{"compound": "wurtzstannite copper zinc germanium sulfide", "system": "Cu-site Fe, 1 of 8 replaced", "method": "DFT (r2SCAN)", "total spin magnetic moment of the cell [μB]": 3, "maximum atom-resolved spin moment [μB]": 2.776}
{"compound": "La2Zn4SnGe3", "space_group": "P-4m2", "method": "DFT-PBEsol", "DOS within ~0.4 eV of E_F [states/eV per atom]": 0.425}
{"compound": "trigonal Mg₃Y₃IrAgCu", "space_group": "P3, #143", "system": "neutral Cu on the Mg site, 27 atoms per supercell", "method": "DFT (r2SCAN)", "mean radial displacement of the defect's first coordination shell (positive outward) [Å]": -0.061, "max. displacement of host atoms [Å]": 0.135}
{"compound": "tetragonal Ga₄GeSb₂Te", "space_group": "I4̄2m, #121", "system": "Ga-site In, 1 of 16 replaced", "method": "DFT (r2SCAN)", "cell parameter a [Å]": 6.086, "lattice parameter c [Å]": 12.13, "average distance from the dopant site to its 4 nearest neighbors [Å]": 2.760, "ΔV/V (per-atom volumes) [%]": 1.345}
{"compound": "Ga3Al4N7", "space_group": "C2/m", "system": "Hg substituting for Al (site 2 of 2), 1 in 16", "method": "PET-OMat-S (machine-learned potential)", "substitutional energy [eV]": 7.7}
{"compound": "monoclinic VSnPt₂Se₈", "space_group": "C2/m, #12", "system": "2D slab, number of layers: 1", "method": "BEEF-vdW", "DOS within ~0.2 eV of E_F [states/eV per atom]": 0.451, "maximum atom-resolved spin moment [μB]": 1.244}
{"compound": "hexagonal CaPd₂Sn", "space_group": "P6₃/mmc, #194", "system": "neutral Pd vacancy, 32 atoms per supercell", "method": "DFT-PBEsol", "DOS within ~0.4 eV of E_F [states/eV per atom]": 0.512}
{"compound": "orthorhombic CdZnSSe", "space_group": "Pmn2₁, #31", "method": "DFT-PBEsol", "cell volume per atom [Å³ per atom]": 23}
{"compound": "orthorhombic Al₂GeO₅", "space_group": "Cmcm, #63", "method": "DFT (LDA)", "remark": "doubtful: it includes the strain energy of another functional's geometry", "ΔH_f [eV/atom]": -2.8}
{"compound": "(100) tetragonal HfVGa surface", "space_group": "P4/nmm, #129", "system": "film thickness 3.7 Å", "method": "HISS", "electron work function [eV]": 3.8}
{"compound": "orthorhombic Pb₆SSe₃Te₂", "space_group": "Pmm2, #25", "system": "Pb-site In (site 2 of 6), 1 of 12 replaced", "method": "DFT (r2SCAN)", "cell parameter a [Å]": 4.407, "lattice parameter b [Å]": 6.277, "lattice parameter c [Å]": 13.23, "average distance from the dopant site to its 6 nearest neighbors [Å]": 3.032, "ΔV/V (per-atom volumes) [%]": -1.015}
{"compound": "hexagonal NiPdGe", "space_group": "P6̄2m, #189", "method": "optB86b-vdW", "remark": "doubtful: it includes the strain energy of another functional's geometry", "excess enthalpy over a mechanical mixture of P6̄2m Pd₂Ge and P6̄2m Ni₂Ge [meV per atom]": 89.22}
{"compound": "(112̄0) rhombohedral Mg₂Cd₂S₃Te surface", "space_group": "R3m, #160", "system": "film thickness 4.2 Å", "method": "MACE-MPA-0 (machine-learned potential)", "surface formation energy [J m-2]": 0.2}
{"compound": "MgNiP", "space_group": "P4/nmm", "system": "(100) surface, 5.6 Å film", "method": "PBEsol+DMFT", "largest paramagnetic-state d-shell local moment at long times [μB]": 0.099, "largest instantaneous d-shell magnetic moment [μB]": 0.963, "quasiparticle mass renormalization": 1.237}
{"compound": "tetragonal CdHg₃Se₄", "space_group": "I4̄2m, #121", "method": "PET-OMat-S (machine-learned potential)", "elastic constant C44 [GPa]": 21.82, "Poisson's ratio ν_H in the Hill approximation": 0.341, "polycrystalline longitudinal sound velocity [km s⁻¹]": 2.953, "v_t (polycrystal) [km s⁻¹]": 1.450, "θ_D^el [K]": 155.0}
{"compound": "(110) cubic TiRuFeAl surface", "space_group": "F4̄3m, #216", "system": "film thickness 6.3 Å", "method": "DFT (LDA)", "remark": "doubtful: it includes the strain energy of another functional's geometry", "surface formation energy [J m-2]": 2.9}
{"compound": "orthorhombic ScAgZrS₄", "space_group": "Imma, #74", "method": "PET-OMat-S (machine-learned potential)", "modulus of rigidity (Hill average) [GPa]": 22.75, "Hill-averaged Young's modulus [GPa]": 61.38, "Poisson's ratio ν_H in the Hill approximation": 0.349, "polycrystalline longitudinal sound velocity [km s⁻¹]": 4.976, "v_t (polycrystal) [km s⁻¹]": 2.398, "θ_D^el [K]": 285.1}
{"compound": "cubic Ta₂WMo", "space_group": "Fm3̄m, #225", "system": "neutral W vacancy, supercell size: 32 atoms, reference: pure elements", "method": "optB86b-vdW", "remark": "doubtful: it includes the strain energy of another functional's geometry", "defect formation energy [eV]": 3.4}
{"compound": "WAg", "space_group": "Cmme", "system": "(100) surface, 4.7 Å film", "method": "r2SCAN+SOC", "computed bandgap [eV]": 0.0}
{"compound": "monoclinic Ti₅Mo₃C₂N₂", "space_group": "C2, #5", "system": "neutral N vacancy, 36 atoms per supercell", "method": "DFT (r2SCAN)", "mean radial displacement of the defect's first coordination shell (positive outward) [Å]": 0.011, "max. displacement of host atoms [Å]": 0.126}
{"compound": "monoclinic RuIrCu₃Al₅", "space_group": "Cm, #8", "method": "r2SCAN+SOC", "DOS within ~0.4 eV of E_F [states/eV per atom]": 0.310}
{"compound": "orthorhombic SnPtO₄", "space_group": "Cmmm, #65", "method": "BEEF-vdW", "cell volume per atom [Å³ per atom]": 12}
{"compound": "hexagonal CaC₆", "space_group": "P6₃/mmc, #194", "system": "neutral Ca vacancy, 42 atoms per supercell", "method": "DFT-PBEsol", "DOS within ~0.4 eV of E_F [states/eV per atom]": 0.208}
{"compound": "trigonal HfNbPtS₆", "space_group": "P3m1, #156", "system": "neutral interstitial Li atom, supercell size: 36 atoms, reference: pure elements", "method": "mBEEF", "remark": "doubtful: it includes the strain energy of another functional's geometry", "defect formation energy [eV]": -1.9}